* ordered Sn0.25Ge0.25Si0.5O2 [#156]: GGA-PBE (remark: doubtful: it includes the strain energy of another functional's geometry) E_f -1.8 eV atom⁻¹
* CrCdGeO5 [#15]: PBE+U E_f -1.9 eV atom⁻¹
* BiAg3S3 [#161]: r²SCAN E_f -0.2 eV atom⁻¹
* AlBN2 [P3m1]: AM05 E_f -1.1 eV atom⁻¹
* NaP2SbSe6 [#5]: r2SCAN+rVV10 (remark: doubtful: it includes the strain energy of another functional's geometry) E_f -0.4 eV atom⁻¹
* PbGe3 [#156]: PET-MAD-S 1.6 (machine-learned potential) E_f 0.2 eV atom⁻¹
* CdK4As2 [#166]: GGA-PBEsol E_f -0.4 eV atom⁻¹
* Ni2CoPtGe2Si2 [#6]: DFT-LDA (remark: doubtful: it includes the strain energy of another functional's geometry) E_f -0.5 eV atom⁻¹
* TaAs2 [#139]: GGA-PBE E_f -0.2 eV atom⁻¹
* GaVP [#189]: GGA-PBE (remark: doubtful: it includes the strain energy of another functional's geometry) E_f -0.2 eV atom⁻¹
* tetragonal rutile SnO2: LAK (remark: doubtful: it includes the strain energy of another functional's geometry) E_f -2.0 eV atom⁻¹ [lab value: formation enthalpy -577.6 kJ/mol (tetragonal, 298.15 K)]
* K3Mo2O7Cl [P63/mmc]: GGA-PBEsol E_f -2.1 eV atom⁻¹
* AlWCr2N4 [#156]: GGA-PBEsol (remark: doubtful) E_f -0.7 eV atom⁻¹
* spinel Cr2NiO4 [#227]: rSCAN (remark: doubtful: it includes the strain energy of another functional's geometry) E_f -2.0 eV atom⁻¹ [lab value: formation enthalpy -1375.7 kJ/mol, or -2.0369 eV/atom (cubic, 298 K)]
* SnZrCa2O6 [#123]: SCAN (remark: doubtful: it includes the strain energy of another functional's geometry) E_f -2.9 eV atom⁻¹
* NiIrGeSi [#99]: GGA-PBE E_f -0.3 eV atom⁻¹
* GaB4N4P [#160]: PET-OMat-S (machine-learned potential) E_f -0.5 eV atom⁻¹
* In6CS [#187]: SCAN (remark: doubtful: it includes the strain energy of another functional's geometry) E_f 0.4 eV atom⁻¹
* ScNbN2Cl2 [P-6m2]: GGA-PBEsol E_f -1.1 eV atom⁻¹
* CuZnMg [#74]: PET-MAD-S 1.6 (machine-learned potential) E_f -0.2 eV atom⁻¹
* Cs2LiSbBr6 [P4/mmm]: SevenNet-0 (machine-learned potential) E_f -1.4 eV atom⁻¹
* Al2CuNi [#123]: GGA-PBEsol E_f -0.5 eV atom⁻¹
* TaInSe4 [#187]: PBE+D3(BJ) E_f -0.4 eV atom⁻¹
* alpha-Si3N4 [P31c]: TPSS (remark: doubtful: it includes the strain energy of another functional's geometry) E_f -1.2 eV atom⁻¹ [lab value: formation enthalpy -828.9 kJ/mol (α)]
* GaAlN2 [Cm]: PET-MAD-S 1.6 (machine-learned potential) E_f -1.2 eV atom⁻¹
* CsRbCl2 [R-3m]: PET-MAD-S 1.6 (machine-learned potential) E_f -2.2 eV atom⁻¹
* MoTaN2 [#44]: PET-OMat-S (machine-learned potential) E_f -0.8 eV atom⁻¹
* NbLiO3 [#221]: GGA-PBE E_f -2.5 eV atom⁻¹ [lab value: NbLiO3 (hexagonal, R3c): formation enthalpy -1365.2 kJ/mol (298 K)]
* GaAlNP [Cm]: GGA-PBEsol E_f -0.6 eV atom⁻¹
* GaIn2P2As [#44]: r²SCAN E_f -0.4 eV atom⁻¹
* ordered Ta0.2Nb0.8C [#12]: GGA-PBE E_f -0.6 eV atom⁻¹
* ordered In0.5Ga0.5S [#160]: PBE+D3(BJ) E_f -0.6 eV atom⁻¹